an extra In atom in amorphous Si3N4, charge +2, Fermi level at mid-gap, mean over cells' lowest sites by HSE06 on r²SCAN geometries (remark: not checked against measurements; a learned potential made the glass; the guest binds to a flaw of the glass in some cells; the glass settled further in some cells) → solution energy (against a free In atom) 0.28 eV
gas-phase reaction BiH2(NEtMe) → BiH3 + MeN=CHMe by transition-state theory on CCSD(T)//PBE0-D3(BJ) (remark: not checked against measurements) → log10 of the high-pressure rate constant in s⁻¹ (200 °C) -14.8, log10 of the high-pressure rate constant in s⁻¹ (300 °C) -9.9, log10 of the high-pressure rate constant in s⁻¹ (400 °C) -6.4
gas-phase reaction HfCp2Me2 + NH3 → HfCp2Me(NH2) + CH4 by ωB97M-V//PBE0-D3(BJ) (remark: not checked against measurements) → reaction enthalpy at 298 K -105.0 kJ/mol, Gibbs energy of reaction at 298 K and 1 bar -101 kJ/mol, Gibbs energy of reaction at 500 K and 1 bar -99 kJ/mol, Gibbs energy of reaction at 700 K and 1 bar -96 kJ/mol
MoNiP8 (space group P-31c), r2SCAN structure by PBEsol + Boltzmann transport with a constant mean free path (remark: the same calculation in r2SCAN missed its lab check; the mean Hall coefficient's sign depends on the scattering that is assumed) → ordinary weak-field Hall coefficient at 295 K (negative if electron-like) (field along a) -16.6 ×10⁻¹⁰ m³/C, ordinary weak-field Hall coefficient at 295 K (negative if electron-like) (field along c) -11.3 ×10⁻¹⁰ m³/C, ordinary weak-field Hall coefficient at 295 K (negative if electron-like) (averaged over directions) -14.8 ×10⁻¹⁰ m³/C